{"compound": "W diffusion along the symmetrical [11̄0] tilt boundary (Σ = 3, (112) boundary plane) in face-centred cubic Ir", "method": "RPBE", "remark": "the same calculation in r2SCAN missed its lab check", "segregation energy relative to the most stable site in bulk Ir (negative = favourable) [eV]": -0.05}